Simulation summary

Fe<sub>3</sub>CoBi<sub>4</sub>O<sub>12</sub> (P1, No. 1) by r²SCAN+U -> mean atomic volume 12 Å3/atom
Ir<sub>2</sub>CoY<sub>8</sub> (C2/m, No. 12) by r2SCAN -> B<sub>0</sub> 57 GPa
InNi<sub>6</sub>Ta (P4/mmm, No. 123) by r2SCAN -> interband part of Im ε(ω) at a photon energy of 3 eV 16, interband part of Im ε(ω) at a photon energy of 5 eV 8.6
BiTi<sub>2</sub>Zr<sub>2</sub>Sb (I4mm, No. 107) by r2SCAN -> heat of formation -0.5 eV atom⁻¹